tetragonal Pd2 Sn2 Sr1 (space group I4/mmm, tetragonal) by r²SCAN -> mean Sr Bader volume 20.2 Å^3, mean Pd Bader volume 23.8 Å^3, mean Sn Bader volume 25.8 Å^3